Task: estimate the DFT-r2SCAN result for HfTa2Si in Cmcm.
Answer: Hf 5d orbital occupancy per atom 3.1, centre of gravity of the occupied Hf 5d states with respect to the Fermi energy -1.86 eV, Ta 5d orbital occupancy per atom 4.0, centre of gravity of the occupied Ta 5d states with respect to the Fermi energy -2.00 eV, Si 3p orbital occupancy per atom 3.0 and centre of gravity of the occupied Si 3p states with respect to the Fermi energy -3.50 eV

Task: estimate the r2SCAN+rVV10 result for C16H17IO3 in P-1, triclinic.
Answer: C 2p orbital occupancy per atom 2.8, band center ε_2p − E_VBM of occupied C states -5.05 eV, H 1s orbital occupancy per atom 0.7, band center ε_1s − E_VBM of occupied H states -5.56 eV, O 2p orbital occupancy per atom 4.4 and band center ε_2p − E_VBM of occupied O states -4.07 eV

Q: What does r2SCAN+U give for Cs2AcPu2O7 in I4/mmm, tetragonal?
A: The Cs 5p orbital occupancy per atom is 5.9, the band center ε_5p − E_VBM of occupied Cs states is -8.46 eV, the Ac 6d orbital occupancy per atom is 1.0, the band center ε_6d − E_VBM of occupied Ac states is -3.55 eV, the Ac 5f orbital occupancy per atom is 0.3 and the band center ε_5f − E_VBM of occupied Ac states is -2.99 eV.

Task: estimate the r2SCAN+rVV10 result for C24H20I2N4O10 in P-1, triclinic.
Answer: N 2p orbital occupancy per atom 3.0, band center ε_2p − E_VBM of occupied N states -7.07 eV, I 5p orbital occupancy per atom 4.9 and band center ε_5p − E_VBM of occupied I states -1.63 eV

Task: estimate the r2SCAN+rVV10 result for C8H6EuNO8 in P-1, triclinic.
Answer: Eu 4f orbital occupancy per atom 6.2, band center ε_4f − E_VBM of occupied Eu states -0.91 eV, C 2p orbital occupancy per atom 2.5, band center ε_2p − E_VBM of occupied C states -5.29 eV, O 2p orbital occupancy per atom 4.7 and band center ε_2p − E_VBM of occupied O states -3.15 eV

Task: estimate the DFT-r2SCAN result for La4PtCu3 in Pmm2, orthorhombic.
Answer: La 5d orbital occupancy per atom 2.3, centre of gravity of the occupied La 5d states with respect to the Fermi energy -1.90 eV, La 4f orbital occupancy per atom 0.2, centre of gravity of the occupied La 4f states with respect to the Fermi energy -1.84 eV, Pt 5d orbital occupancy per atom 8.9 and centre of gravity of the occupied Pt 5d states with respect to the Fermi energy -3.51 eV

Task: estimate the r2SCAN+rVV10 result for C14H16S4 in P-1.
Answer: C 2p orbital occupancy per atom 3.1, H 1s orbital occupancy per atom 0.7, band center ε_1s − E_VBM of occupied H states -6.54 eV, S 3p orbital occupancy per atom 3.9 and band center ε_3p − E_VBM of occupied S states -5.12 eV

Q: What does DFT-r2SCAN give for Nb2VFe in P4/mmm, tetragonal?
A: The Nb 4d orbital occupancy per atom is 4.4, the centre of gravity of the occupied Nb 4d states with respect to the Fermi energy is -2.19 eV, the V 3d orbital occupancy per atom is 4.0, the centre of gravity of the occupied V 3d states with respect to the Fermi energy is -1.36 eV, the Fe 3d orbital occupancy per atom is 6.8 and the centre of gravity of the occupied Fe 3d states with respect to the Fermi energy is -2.08 eV.

Task: estimate the r2SCAN+rVV10 result for Hg3Cd3P2Cl6 in P-3m1, trigonal.
Answer: Cl 3p orbital occupancy per atom 5.7 and band center ε_3p − E_VBM of occupied Cl states -2.02 eV

Q: What does DFT-r2SCAN give for Sc4Ir2CuZn in R-3m, rhombohedral?
A: The Zn 3d orbital occupancy per atom is 9.9 and the centre of gravity of the occupied Zn 3d states with respect to the Fermi energy is -7.54 eV.

Q: What does DFT-r2SCAN give for Ca2GaTaO6 in C2/m?
A: The O 2p orbital occupancy per atom is 5.1 and the band center ε_2p − E_VBM of occupied O states is -1.97 eV.

Q: What does DFT-r2SCAN give for YTiIr2Ga in I-4m2, tetragonal?
A: The Ga 4s orbital occupancy per atom is 1.2, the centre of gravity of the occupied Ga 4s states with respect to the Fermi energy is -7.34 eV, the Ga 4p orbital occupancy per atom is 2.4 and the centre of gravity of the occupied Ga 4p states with respect to the Fermi energy is -3.58 eV.

Task: estimate the DFT-r2SCAN result for Co7Ni3 in Amm2.
Answer: Co 3d orbital occupancy per atom 7.7, centre of gravity of the occupied Co 3d states with respect to the Fermi energy -2.99 eV, Ni 3d orbital occupancy per atom 8.8 and centre of gravity of the occupied Ni 3d states with respect to the Fermi energy -2.41 eV

Q: What does r2SCAN+rVV10 give for BPSe4 in P222, orthorhombic?
A: The B 2p orbital occupancy per atom is 2.3, the P 3p orbital occupancy per atom is 2.9, the Se 4p orbital occupancy per atom is 4.2 and the band center ε_4p − E_VBM of occupied Se states is -2.86 eV.

Task: estimate the DFT-r2SCAN result for AgCrZrS4 in P2/m, monoclinic.
Answer: Ag 4d orbital occupancy per atom 9.8, band center ε_4d − E_VBM of occupied Ag states -3.41 eV, Cr 3d orbital occupancy per atom 4.7, band center ε_3d − E_VBM of occupied Cr states -2.35 eV, Zr 4d orbital occupancy per atom 2.6 and S 3p orbital occupancy per atom 4.7

Q: What does r2SCAN+rVV10 give for Cs3Nb2Cl9 in P63/mmc?
A: The Cs 5p orbital occupancy per atom is 6.0, the band center ε_5p − E_VBM of occupied Cs states is -8.37 eV, the Nb 4d orbital occupancy per atom is 3.8, the Cl 3p orbital occupancy per atom is 5.5 and the band center ε_3p − E_VBM of occupied Cl states is -4.03 eV.

Task: estimate the DFT-r2SCAN result for Rb2Cd2Si2O7 in P-31m.
Answer: O 2p orbital occupancy per atom 5.3 and band center ε_2p − E_VBM of occupied O states -2.36 eV

Task: estimate the DFT-r2SCAN result for Co3GaGe2 in P6/mmm, hexagonal.
Answer: Co 3d orbital occupancy per atom 7.9, centre of gravity of the occupied Co 3d states with respect to the Fermi energy -2.14 eV, Ga 4s orbital occupancy per atom 1.4, centre of gravity of the occupied Ga 4s states with respect to the Fermi energy -6.55 eV, Ga 4p orbital occupancy per atom 2.1 and centre of gravity of the occupied Ga 4p states with respect to the Fermi energy -3.40 eV

Task: estimate the DFT-r2SCAN result for NiCu5Ga2 in Pbam, orthorhombic.
Answer: Ni 3d orbital occupancy per atom 8.9, centre of gravity of the occupied Ni 3d states with respect to the Fermi energy -1.85 eV, Cu 3d orbital occupancy per atom 9.7, centre of gravity of the occupied Cu 3d states with respect to the Fermi energy -3.44 eV, Ga 4s orbital occupancy per atom 1.3 and centre of gravity of the occupied Ga 4s states with respect to the Fermi energy -7.30 eV

Q: What does r2SCAN+rVV10 give for Cs3Rb4NaI8 in R-3m?
A: The Cs 5p orbital occupancy per atom is 6.0, the band center ε_5p − E_VBM of occupied Cs states is -6.80 eV, the Rb 4p orbital occupancy per atom is 6.0, the band center ε_4p − E_VBM of occupied Rb states is -9.43 eV, the I 5p orbital occupancy per atom is 5.7 and the band center ε_5p − E_VBM of occupied I states is -0.44 eV.

Task: estimate the DFT-r2SCAN result for Ni2AgGa2 in P4/mbm, tetragonal.
Answer: Ga 4p orbital occupancy per atom 2.5 and centre of gravity of the occupied Ga 4p states with respect to the Fermi energy -4.13 eV

Task: estimate the DFT-r2SCAN result for Cs2CdCr4O14·2H2O in P-1.
Answer: O 2p orbital occupancy per atom 4.7, band center ε_2p − E_VBM of occupied O states -2.09 eV, H 1s orbital occupancy per atom 0.3 and band center ε_1s − E_VBM of occupied H states -6.48 eV

Task: estimate the r2SCAN+U result for TmFe2O4 in C2/m, monoclinic.
Answer: Tm 5d orbital occupancy per atom 1.2, centre of gravity of the occupied Tm 5d states with respect to the Fermi energy -5.21 eV, Fe 3d orbital occupancy per atom 5.9, centre of gravity of the occupied Fe 3d states with respect to the Fermi energy -6.03 eV, O 2p orbital occupancy per atom 5.1 and centre of gravity of the occupied O 2p states with respect to the Fermi energy -4.82 eV

Task: estimate the r2SCAN+rVV10 result for C5H14AsNO4 in P2_1, monoclinic.
Answer: As 4p orbital occupancy per atom 1.2, band center ε_4p − E_VBM of occupied As states -4.33 eV, O 2p orbital occupancy per atom 5.0, band center ε_2p − E_VBM of occupied O states -2.12 eV, N 2p orbital occupancy per atom 3.7 and band center ε_2p − E_VBM of occupied N states -5.97 eV

Task: estimate the DFT-r2SCAN result for Ba2AuZn3Sn4 in P-4m2, tetragonal.
Answer: Sn 5s orbital occupancy per atom 1.7, centre of gravity of the occupied Sn 5s states with respect to the Fermi energy -7.29 eV, Sn 5p orbital occupancy per atom 3.5 and centre of gravity of the occupied Sn 5p states with respect to the Fermi energy -2.55 eV

Task: estimate the DFT-r2SCAN result for Ti4GaC3 in P63/mmc.
Answer: C 2p orbital occupancy per atom 3.4 and centre of gravity of the occupied C 2p states with respect to the Fermi energy -3.29 eV

Q: What does DFT-r2SCAN give for Sr3RhAg in P2_1/c, monoclinic?
A: The Rh 4d orbital occupancy per atom is 9.0, the centre of gravity of the occupied Rh 4d states with respect to the Fermi energy is -1.51 eV, the Ag 4d orbital occupancy per atom is 9.9 and the centre of gravity of the occupied Ag 4d states with respect to the Fermi energy is -5.05 eV.

Q: What does DFT-r2SCAN give for VCoRuIr in Pmmm?
A: The V 3d orbital occupancy per atom is 3.8, the centre of gravity of the occupied V 3d states with respect to the Fermi energy is -2.49 eV, the Co 3d orbital occupancy per atom is 7.7, the centre of gravity of the occupied Co 3d states with respect to the Fermi energy is -2.18 eV, the Ru 4d orbital occupancy per atom is 7.3 and the centre of gravity of the occupied Ru 4d states with respect to the Fermi energy is -3.02 eV.

Q: What does r2SCAN+U give for NaMgCo2F8 in Cmmm?
A: The Co 3d orbital occupancy per atom is 6.8, the band center ε_3d − E_VBM of occupied Co states is -4.20 eV, the F 2p orbital occupancy per atom is 5.7 and the band center ε_2p − E_VBM of occupied F states is -3.85 eV.

Q: What does DFT-r2SCAN give for Sr2MgIn8 in P4/mmm?
A: The In 5s orbital occupancy per atom is 1.4, the centre of gravity of the occupied In 5s states with respect to the Fermi energy is -5.03 eV, the In 5p orbital occupancy per atom is 2.1 and the centre of gravity of the occupied In 5p states with respect to the Fermi energy is -2.42 eV.

Q: What does DFT-r2SCAN give for Pd4Au in Immm, orthorhombic?
A: The Pd 4d orbital occupancy per atom is 9.3, the centre of gravity of the occupied Pd 4d states with respect to the Fermi energy is -2.37 eV, the Au 5d orbital occupancy per atom is 9.7 and the centre of gravity of the occupied Au 5d states with respect to the Fermi energy is -4.02 eV.

Q: What does DFT-r2SCAN give for RbAg(SO4)2 in P-1, triclinic?
A: The O 2p orbital occupancy per atom is 4.8 and the band center ε_2p − E_VBM of occupied O states is -2.88 eV.